With PET-OMat-S (machine-learned potential), we obtain for BiMnCsCl₆ (P312) a lowest optical phonon at the zone centre (negative if imaginary) of 35.75 cm⁻¹. With LDA, we obtain for NpN (P6₃mc) a lowest optical phonon at the zone centre (negative if imaginary) of 42.98 cm⁻¹. Calculations on Co₃CaSiGe₃O₁₂ (R3̄) with PET-OMat-S (machine-learned potential) yield a lowest optical phonon at the zone centre (negative if imaginary) of 62.81 cm⁻¹. With PBEsol, we obtain for Al₇CdSr₂ (P4̄m2) a lowest optical phonon at the zone centre (negative if imaginary) of 56.45 cm⁻¹. Calculations on Ga₃Y₆O₂ (I4/mmm) with HSE06 yield a lowest optical phonon at the zone centre (negative if imaginary) of 57.94 cm⁻¹. Calculations on AuAg₃LaSi₂ (Amm2) with SevenNet-l3i5 (machine-learned potential) yield a lowest optical phonon at the zone centre (negative if imaginary) of 57.08 cm⁻¹. Calculations on BiSrCs (P4/nmm) with PBEsol yield a lowest optical phonon at the zone centre (negative if imaginary) of 32.65 cm⁻¹, an onset of strong absorption (10 per μm) of 1.721 eV, a reflectance at 589 nm of 36.95 %, a refractive index at 589 nm of 3.796, an extinction coefficient at 589 nm of 1.039 and a refractive index at 193 nm of 0.960. Calculations on MgSiB₄ (P6/mmm) with PBEsol yield a lowest optical phonon at the zone centre (negative if imaginary) of 40.27 cm⁻¹. With PBEsol, we obtain for Cr3Sn (Pm-3n) a lowest optical phonon at the zone centre (negative if imaginary) of 93.65 cm⁻¹. Calculations on Al₄Ga₂N₅As (P3m1) with PET-OMat-S (machine-learned potential) yield a lowest optical phonon at the zone centre (negative if imaginary) of 59.85 cm⁻¹. Calculations on Sn₂Co₂Ca (I4/mmm) with PET-OMat-S (machine-learned potential) yield a lowest optical phonon at the zone centre (negative if imaginary) of 71.89 cm⁻¹. Calculations on Fe₂ThSi₂ (I4/mmm) with r2SCAN yield a lowest optical phonon at the zone centre (negative if imaginary) of 129.9 cm⁻¹. Calculations on BaNi2Si (R3m) with MACE-MPA-0 (machine-learned potential) yield a lowest optical phonon at the zone centre (negative if imaginary) of 53.52 cm⁻¹. With MACE-MPA-0 (machine-learned potential), we obtain for RuNb3C2N2 (P3m1) a lowest optical phonon at the zone centre (negative if imaginary) of -44.61 cm⁻¹. Calculations on CdFe₅ (Cmmm) with PBEsol yield a lowest optical phonon at the zone centre (negative if imaginary) of 80.71 cm⁻¹. Calculations on Ga3Al3P4N2 (P3m1) with PET-OMAD-S (machine-learned potential) yield a lowest optical phonon at the zone centre (negative if imaginary) of 51.25 cm⁻¹. With MACE-MPA-0 (machine-learned potential), we obtain for Zn₂AsN₃ (Cmc2₁) a lowest optical phonon at the zone centre (negative if imaginary) of 110.0 cm⁻¹. Calculations on IrTaTi₂ (P4₂/mmc) with PET-MAD-S 1.6 (machine-learned potential) yield a lowest optical phonon at the zone centre (negative if imaginary) of 104.0 cm⁻¹. Calculations on ordered Ag₃OCl₀.₅Br₀.₅ (Cmmm) with PBEsol yield a lowest optical phonon at the zone centre (negative if imaginary) of -66.77 cm⁻¹. With PBEsol, we obtain for ZnIrSc₂ (Fm3̄m) a lowest optical phonon at the zone centre (negative if imaginary) of 95.99 cm⁻¹. Calculations on BiIn₄Ag₂SbS₄ (C222) with PET-MAD-S 1.6+D3(BJ) (machine-learned potential) yield a lowest optical phonon at the zone centre (negative if imaginary) of 20.39 cm⁻¹. With SevenNet-l3i5 (machine-learned potential), we obtain for Al₃Cu₃Ag (R3m) a lowest optical phonon at the zone centre (negative if imaginary) of 47.22 cm⁻¹. With HSE06+D3(BJ), we obtain for C₁₃H₁₆Ru (P1̄) (remark: doubtful: the cell isn't fully relaxed) a lowest optical phonon at the zone centre (negative if imaginary) of 27.58 cm⁻¹. With PET-OMat-S (machine-learned potential), we obtain for ordered Cs₀.₅Rb₀.₅CaSb (P4mm) a lowest optical phonon at the zone centre (negative if imaginary) of 44.10 cm⁻¹.